Calculated properties

* PdPt electrode on a-ZrO$_2$: r²SCAN with HSE06 band edges (remark: a learned potential made the glass; doubtful) hole barrier 2.91 eV